With r2SCAN+rVV10, we obtain for the reaction Se-Se + H2 → Se-H + H-Se of one molecule with one Se-Se bond in As2Se3 (amorphous) (at one 2.37 Å bond picked as typical, with the attacked Se bonded to 1 Se and 1 As, and the leaving Se to 1 Se and 1 As at an angle of 101° to the bond, in the product) (remark: a learned potential made the glass) a Bader charge of the attacked Se of -0.09 e, a Bader charge of the leaving Se of -0.14 e, a Bader charge of the molecule's attacking H of -0.05 e and a Bader charge of the transferred H of -0.01 e.